First-principles data

| Crystal | Symmetry | System | Method | DOS within ~0.4 eV of EF [states/eV per atom] |
|---|---|---|---|---|
| SnSi3C2Ge2 | P3m1 | neutral Si vacancy (site 6 of 6), 48-atom cell | r2SCAN meta-GGA | 0.124 |
| LaCo2BP | #107 | neutral P antisite on the B site (PB), 25-atom host supercell | DFT (PBEsol) | 0.677 |
| Mg2LaAg | #216 | Zn-for-Mg substitution (ZnMg) (next to 4 Ag and 4 Mg), 1 of 16 replaced | HISS | 0.502 |
| CaGe2P2 | #166 | neutral interstitial Ar atom (Ar_{i}), 35-atom host supercell | v2-sregTM | 0.131 |
| fcc gold | - | Hf on a lattice site (HfAu), 1 of 27 replaced | DFT-LDA | 0.370 |
| ZrTi3CrC5 | #160 | neutral Zr vacancy (VZr), 40-atom host supercell | HSEsol | 0.268 |
| ordered WSi0.5Ge1.5 | #38 | - | r2SCAN meta-GGA | 0.330 |
| Sc5Ga2Te | #69 | neutral Te vacancy (VTe), 32-atom host supercell | HSE06 hybrid DFT | 0.750 |
| Sr5In3 | #69 | Cd-for-In substitution (CdIn) (site 1 of 3), 1 of 12 replaced | DFT (PBEsol) | 1.103 |
| Au4In7Bi | #215 | Zn-for-In substitution (ZnIn) (site 1 of 3), 1 of 14 replaced | HSE06 hybrid DFT | 0.302 |
| Ti3FeAl3Si2 | #157 | - | LAK | 0.660 |
| In3GaN2As2 | #38 | - | DFT-LDA | 0.155 |